| compound | space group | theory | remark | density ρ [g/cm3] |
|---|---|---|---|---|
| orthorhombic NaTeF5 | Pnma | r²SCAN | - | 3.83 |
| Sc2TaFe2 | Cmmm | r²SCAN | elastically unstable | 7.29 |
| tetragonal La2Ni4Ga3Sn | P-4m2 | r²SCAN | - | 7.73 |
| tetragonal BaIrPdIn2 | P4/nmm | r²SCAN | - | 9.16 |
| orthorhombic MnTaV2O8 | Cmmm | r²SCAN+U | - | 6.19 |
| Ba2LaRh4Sb3 | P-4m2 | r²SCAN | - | 8.19 |
| tetragonal ScHf2Rh3 | P4/mmm | r²SCAN | - | 11.5 |
| cubic Rb2Cd2Be3F12 | P213 | r²SCAN | - | 3.85 |